Computed values

[r2SCAN, of the electrons alone, at long wavelengths] Cs₂ZnF₄ (No. 139): double refraction = 0.006, index of refraction (n) = 1.569
[r2SCAN with spin-orbit coupling] Lu₂Se₂ClF (No. 63): electronic band gap Eg at the r²SCAN+SOC level = 2.66 eV
[r2SCAN+rVV10] CaMn2Bi2 (P-3m1): crystal density = 6.82 g/cm^3, decomposition energy (negative if stable) = 8 meV/atom, cohesive energy per atom = 3.25 eV atom⁻¹
[DFT (r2SCAN)] LiScS₂ (No. 164): crystal density = 2.67 g/cm^3, decomposition energy (negative if stable) = 28 meV/atom, cohesive energy per atom = 4.87 eV atom⁻¹
[DFT (r2SCAN)] La₂HgO₂Se₂ (No. 137): magnetic moment = 0.0 Bohr magnetons per atom
[r2SCAN+rVV10] HgIn₂Se₄ (No. 7): magnetic moment = 0.0 Bohr magnetons per atom
[optB86b-vdW] NbO2Cl (P21/m): magnetic moment = 0.0 Bohr magnetons per atom
[DFT (r2SCAN)] HfWSi (Pnma): enthalpy of formation = -0.7 eV atom⁻¹